Crystal & Space group & Case & Theory & Remark & Formation enthalpy [eV] \\
\hline
monazite-type lead selenate & - & neutral O vacancy defect (Vac_O) (site 3 of 4), relative to the pure elements, supercell of 24 atoms & r²SCAN & - & 1.08 \\
Al4AsN2P & P3m1 & neutral N vacancy defect (Vac_N) (site 2 of 2), relative to the pure elements, supercell of 32 atoms & PBEsol+D3(BJ)+SOC & doubtful: it includes the strain energy of another functional's geometry & 3.56 \\
AgInZr2 & P4/mmm & neutral interstitial O (O_i), relative to the pure elements, supercell of 32 atoms & r²SCAN & - & -3.71 \\
Cs2I4InRb & P2/m & neutral Rb on the Cs site (Rb_Cs) (site 2 of 2), relative to the pure elements, supercell of 32 atoms & r²SCAN & - & 0.08 \\
Ge4IrRh3 & Pm & neutral interstitial C (C_i), relative to the pure elements, supercell of 32 atoms & OFR2 & doubtful: it includes the strain energy of another functional's geometry & 1.95 \\
ordered Mg0.125Cd0.125Zn0.75O & P3m1 & neutral Zn vacancy defect (Vac_Zn) (site 2 of 2), relative to the pure elements, supercell of 32 atoms & GGA-PBEsol & - & 5.67 \\
MgY3Rh8 & Cm & neutral Y vacancy (next to 3 Mg, 12 Rh and 1 Y), 36-atom cell, from the pure elements & MACE-MPA-0 (machine-learned potential) & - & 3.92 \\
AlAs5Ga5Sb & Pm & neutral Ga vacancy defect (Vac_Ga) (site 4 of 5), relative to the pure elements, supercell of 24 atoms & GGA-PBEsol & doubtful & 2.02 \\
PdPt14Ru & P4/mmm & neutral Pt vacancy defect (Vac_Pt) (site 1 of 5), relative to the pure elements, supercell of 32 atoms & HSE & doubtful: it includes the strain energy of another functional's geometry & 0.64 \\
AlZn7 & C2/m & neutral Zn vacancy defect (Vac_Zn) (next to 4 Al and 8 Zn), 32-atom supercell, Al-rich conditions & r²SCAN+D3(BJ) & doubtful & 0.44 \\
Yb5Cu2Cd & I4/mcm & neutral Yb vacancy (14-fold site), 32-atom cell, from the pure elements & r²SCAN & - & 1.31 \\
GeHfNi & F-43m & neutral Ni self-interstitial (Ni_i), relative to the pure elements, supercell of 24 atoms & r²SCAN & - & 1.10 \\